Calculated properties

Compound; System; Functional; Remark; Result
the reaction CCHCHC(C)O* → CCHCHCC* + O* on Ir(211); -; optB88-vdW//rev-vdW-DF2; not checked against measurements; reaction energy (each species adsorbed separately) -0.24 eV
intact N2 molecule in the interstitial space of amorphous In–Ga–Zn oxide (In/Ga/Zn = 1/4/1); void-adjacent site where it sits as molecular N2 in charge state 0, neither N bonded to a metal, EF at the CBM, relative to N2 gas; HSE06; "a learned potential made the glass; not checked against measurements; without dispersion; one site in one model"; formation energy (charge 0) 1.08 eV